Simulation summary

A Si atom (bonded to 2 H, and to O of the surface) of intact adsorbed SiH2 on Si(100)-(2×1), with one OH and one H on each dimer, and every OH on the same side of the row (coverage 0.85 per nm²) was studied in HSE06 ΔSCF on r2SCAN+rVV10 geometries (remark: its lab check passed, but had no case like this; the surface is metastable, as it has a lower form; at best metastable, as a reacted form is lower), where its Si 2p3/2 BE (vs. E_vac of the adsorbate-free surface, one-point calibration to experiment) equals 104.43 eV and its XPS chemical shift of Si 2p3/2 from the substrate component equals 0.75 eV.

The band of the skeletal bend at CH bonded to two C and Ru (mixed with the antisymmetric Ru-C stretch of CH bonded to two C and Ru; the lower in wavenumber of 2 such; 2 modes per cell) at the reacting site before the step O-Ru(C5H5)* + H2O → O-Ru(OH)* + CpH (earlier: RuCp2 binds at O-H and loses Cp as CpH) on α-cristobalite SiO2(101) with 4.9 single silanols per nm² (1.6 nm² cell) was studied in r2SCAN+rVV10, where its participation of the named motion in the band equals 59 %.

A Cl atom (in ClF2; bonded to 2 F, and to O of the surface) of reacted ClF3 (split into ClF2 (on O) and F (on Hf)) on fluorinated monoclinic HfO2(001), with 7.6 bridging F per nm² (coverage 0.95 per nm²) was studied in r2SCAN+rVV10 (remark: one of several forms of this termination; the surface is metastable, as it has a lower form; other products may be lower), where its smallest bonded Cl–F distance equals 1.65 Å, its max. Cl-F bond distance equals 1.71 Å, its Cl–O bond length to the surface equals 1.85 Å and its vertical position with respect to the top non-H surface atom prior to adsorption equals 1.6 Å.

Within HSE06, interstitial H near the interface of HfO2 on In-terminated InAs(001) (2.1 Å into the InAs from interface 1, the upper cation-terminated (001) face of InAs against HfO2, bonded to 1 As at charge +1, bonded to 1 In at charge -1) (remark: one site in one model) is found to have a net spin magnetic moment in charge state +1 of 0.00 Bohr magnetons, a H–As bond length, the shortest bond of the H atom, in charge state +1 of 1.516 Å and an intrinsic atomic orbital (IAO) partial charge of H in charge state +1 of 0.01 e.

The complex formed by a boron-on-silicon substitution and a phosphorus-on-silicon substitution (B_Si–P_Si) in 3C-carborundum (F-43m, #216) (3C polytype, charge state 0, point group Cs) was studied in PBEsol at r2SCAN's lattice, where its average P–C bond length over 4 bonds to the defect P equals 1.828 Å and its average B–C bond length over 3 bonds to the defect B equals 1.744 Å.

Within r2SCAN on HSE06 geometries, a chromium-on-zirconium substitution (Cr_Zr) in m-zirconium(IV) oxide (charge 0, spin 1, about C1 symmetry, nucleus: Zr with 7 O at 2.06 to 2.28 Å, 3.27 Å from the atom with the most spin) is found to have a ∫(ρ↑ − ρ↓) dV over the atom's Voronoi cell of 0.006 electrons.

Within r2SCAN, an O atom (bonded to 3 Ga; 3.71 Å from the defect) at an O vacancy holding one H (charge +1; as H on metal; the missing O was bonded to 3 Ga; nearest metals Ga at 1.6 Å, Ga at 2.7 Å, Ga at 3.2 Å, Ga at 3.4 Å and Zn at 3.4 Å) in amorphous Ga-Zn oxide (Ga:Zn = 2:1) (remark: not checked against measurements; a learned potential made the glass; without the cell's charged background, about 0.2 eV higher per unit of positive charge; with the core hole its sign may differ) is found to have an initial-state chemical shift of the O 1s binding energy from its mean in the defect-free film of 0.24 eV and a defect-induced initial-state shift in the O 1s binding energy of the same atom of 0.02 eV.

P on O's site in HfZrO4 (Cmmm) (on the 4g site with 1 Hf + 2 Zr neighbours at a mean 2.10 Å) was studied in r2SCAN, where its QTAIM charge of the P atom with the defect in the +7 charge state equals 3.88 e.

the conversion of surface-bound HCOOH to surface-bound COOH and one H adatom on Rh(111) with acac preadsorbed at an areal density of 1.9 nm⁻² (1.57 nm² cell, acac: acetylacetonate) was studied in rev-vdW-DF2 (remark: this method missed its lab check on clean surfaces' barriers; the clean surface's value is doubtful; the clean surface's cell may differ in width), where its E_TS(covered) − E_TS(clean), both relative to the gas phase equals -0.13 eV.

Ga-site-doped GaN (P63mc, [Zr]/([Zr]+[Ga]) = 6.25%, N_Zr = 2.7×10²¹ cm⁻³) (periodically doped with neutral impurities, r2SCAN cell parameters from before doping, excluding SOC) was studied in HSE06 on r2SCAN geometries (remark: this method missed its lab check; dopant states pin the Fermi level, so the carrier count is an estimate), where its optical bandgap increase with E_F raised rigidly in the undoped host bands to give the same electron count equals 1.850 eV, its optical effective mass of the undoped host in the rigid-band approximation at the same electron concentration equals 0.515 m_e and its unscreened plasma frequency ħω_p (rigid-band model of the undoped host, same electron density) equals 2.20 eV.

A tantalum-on-aluminum substitution (Ta_Al) in sapphire (aluminum(III) oxide) (charge 0, spin 1, about C3 symmetry, nucleus: Al with 6 O at 1.84 to 2.00 Å, 3.5 Å from the atom with the most spin, mean of 3 alike) was studied in DD-PBE0 on HSE06 geometries, where its ²⁷Al C_Q equals -5.12 MHz and its ∫(ρ↑ − ρ↓) dV over the atom's Voronoi cell equals 0.004 electrons.

Within RPBE on r2SCAN geometries, interstitial vanadium diffusion in molybdenum mononitride (Pnma, #62) (axes b < c < a) (remark: not checked against measurements; the perfect host can distort, which makes this less sure) is found to have a migration energy along [010] of 2.72 eV, an E_m in the (001) plane of 2.93 eV, an E_m (3D) of 2.98 eV and a solution energy at the highest saddle point, relative to bulk V of 7.32 eV.

aq. H2O2 oxidation of In(OH)2(H2O)-PH2 (In-P bond, InP cluster model) (1 M etchant, +2 explicit H2O, multi-step oxidation) was studied in LC-ωPBE-D3(BJ)/SMD//B3LYP-D4 (remark: this method missed its lab check; no saddle was found, so a constrained structure stands in for it; includes the metal's uptake of water; the metal may hold too few waters), where its Gibbs free energy of TS2 (In–O bond formation) relative to the separated reactants at 25 °C equals -327.2 kJ mol⁻¹.

Within r2SCAN on HSE06 geometries, the complex formed by an arsenic-on-nitrogen substitution and a manganese-on-gallium substitution (As_N–Mn_Ga) in wurtzite gallium mononitride (charge +1, spin 3/2, about Cs symmetry, nucleus: Ga with 4 N at 1.94 to 1.98 Å, 3.29 Å from the atom with the most spin, mean of 2 alike) (remark: the isotropic part lacks core polarization; in a test radical the isotropic part was over 25% off the all-electron value) is found to have an isotropic hyperfine parameter a(⁶⁹Ga) of 33.9 MHz and a b(⁶⁹Ga) (axial hf term, A∥ = a + 2b) of 1.83 MHz.

Within r2SCAN+rVV10, a loss peak (mostly the umbrella of CH3 bonded to Ru and Si) in the infrared difference spectrum (after less before, reacting groups only, field normal to the surface, 20 cm-1 line width) of the step Cl* + SiMe3* → SiMe3Cl (earlier: SiMe3Cl dissociates at its bond to Cl) on bare Ru(0001) surface (1.0 nm² per periodic cell) (remark: such values missed their lab check in r2SCAN+rVV10; the product may have lower forms) is found to have a harmonic vibrational wavenumber ν̃ of 1309 1/cm.

Within HSE06 ΔSCF, an N atom (bonded to 4 Ga at 1.91 to 2.00 Å; 2.3 Å from the defect's centre; 6.0 Å into the GaN from the interface at the N face (000-1) of GaN) at interstitial H (charge -1; 4.7 Å into the GaN from the interface at the N face (000-1) of GaN) in a stack of Si3N4/GaN structure with polar interfaces (remark: atoms' shifts narrowly missed their lab check; one small model of the interface) is found to have a N 1s BE shift (reference: mean line position inside defect-free GaN) of -0.60 eV.

Within r2SCAN, Hf on Ga's site next to Mg on Ga's site in β-Ga2O3 (C2/m) (charge 0, on the Ga site with 6 O at 1.94 to 2.07 Å) is found to have a net atomic charge from Bader analysis for one O atom 3.3 Å from the center of the defect of -1.35 e, an O Bader charge averaged over 2 atoms located 3.4 Å from the center of the defect of -1.33 e, a net atomic charge from Bader analysis for one O atom 3.5 Å from the center of the defect of -1.34 e, a net atomic charge from Bader analysis for one Ga atom 4.0 Å from the center of the defect of 2.00 e, a net atomic charge from Bader analysis for one Ga atom 4.2 Å from the center of the defect of 1.90 e and a net atomic charge from Bader analysis for one Ga atom 4.5 Å from the center of the defect of 2.00 e.

An arsenic interstitial (As_i) in zinc-blende gallium monoarsenide (total magnetic moment 1 μB for q = 0 and 0 μB for q = -1, metastable configuration at q = 0) was studied in HISS (remark: such values missed their lab check), where its vertical photoluminescence energy for electron capture at charge 0 equals 0.23 eV, its vertical photoionisation energy for electron release from charge state -1 equals 0.96 eV, its vertical photoluminescence energy for hole capture at charge -1 equals 0.75 eV and its Franck-Condon photoionization energy for hole release from charge 0 equals 1.48 eV.

Within ωB97X-D3(BJ), the reactant complex of the gas-phase protolysis PtF6 + CH3OH → Pt(CH3O)F5 + HF (triplet) is found to have a r_H–F (bond formed during the reaction) of 1.11 Å and a hydrogen-fluorine bond order from Mayer analysis for the bond that the reaction forms of 0.56.

Within rev-vdW-DF2, the reaction N2H4* → 2 NH2* on Mo(110) precovered with 1.1 PhMe per nm² (slab cell with a surface area of 1.75 nm²) is found to have a breaking N–N bond length in the transition state of 1.76 Å, an absolute value of the transition-state imaginary frequency, frozen slab of 570 1/cm, a q_Bader(ads) at the TS of -0.22 e and a ZPE difference between transition state and initial state of -0.10 eV.

Within PBEsol, B diffusion along the Σ9 (114)[1-10] STGB in bcc W (remark: the same calculation in r2SCAN missed its lab check) is found to have a segregation energy referenced to the solute's lowest-energy site in bulk W (negative values favor segregation) of -4.15 eV.

The complex formed by a boron-on-silicon substitution and a silicon antisite on the hafnium site (B_Si–Si_Hf) in hafnium(IV) silicate (I4_1/amd, #141) (ground-state configuration in each charge state) was studied in DD-r2SCAN (remark: not checked against measurements), where its charge-state -1 relaxation volume, Fermi level pinned to the valence band edge equals -14.2 Å^3, its relaxation volume ΔV_rel of the -1 charge state, Fermi energy at the conduction band edge equals -18.1 Å^3, its change in formation energy per unit tensile biaxial strain in the (001) plane for charge state -1 with the Fermi level at the valence band maximum equals 429 meV/%, its strain derivative of the defect formation energy for uniaxial stress along [100] (tensile strain positive), charge state -1, E_F at the VBM, minimum over defect orientations equals 147 meV/% and its max. dE_f/dε over orientations (uniaxial stress ∥ [100], tensile ε > 0, q = -1, E_F = E_VBM) equals 260 meV/%.

An In atom (with a share of the trapped electrons; neighbours O at 2.10, 2.13, 2.21 and 2.36 Å; nearest metal In at 2.86 Å; 2.94 Å from the defect) at interstitial H (charge -1; as a hydroxyl; nearest metals In at 2.6 Å, Zn at 2.6 Å, Zn at 2.6 Å, In at 2.7 Å and In at 2.8 Å) in amorphous In-Ga-Zn-O (In:Ga:Zn = 2:1:2) was studied in r2SCAN (remark: a learned potential made the glass; it may ionize in a larger cell; metals trap two of the electrons, and in HSE06 such forms are almost never as stable as charge +1), where its s-electron gain inside the atomic sphere vs. the same atom with no defect equals 0.08.

An O atom (bonded to 4 Zn; 2.85 Å from the defect) at an O vacancy holding two H (charge 0; as two H on metals; the missing O was bonded to 2 In and 2 Zn; nearest metals Zn at 1.9 Å, In at 2.2 Å, In at 2.5 Å, Zn at 2.7 Å and Zn at 3.6 Å) in a-InZnO (In:Zn = 1:5) was studied in r2SCAN (remark: not checked against measurements; a learned potential made the glass; with the core hole its sign may differ), where its initial-state chemical shift of the O 1s binding energy from its mean in the defect-free film equals -0.30 eV and its defect-induced initial-state shift in the O 1s binding energy of the same atom equals -0.46 eV.